r2SCAN meta-GGA run on reduced-density amorphous InGaZnO4 (ρ = 5.53 g cm⁻³), O atom (bonded to 1 In, 1 Ga and 1 Zn; 2.86 Å from the defect) at an O vacancy holding one H (charge -1; as H on metal; the missing O was bonded to 1 In and 2 Ga; nearest metals Ga at 1.6 Å, In at 2.1 Å, Ga at 2.5 Å, Zn at 3.4 Å and In at 3.5 Å) (remark: such values missed their lab check; a learned potential made the glass; metals trap two of the electrons, and in HSE06 such forms are almost never as stable as charge +1; includes a lasting rearrangement of the glass) finished: electric quadrupole coupling constant C_Q of the O-17 nucleus = 5.18 MHz, quadrupolar asymmetry parameter ηQ = 0.68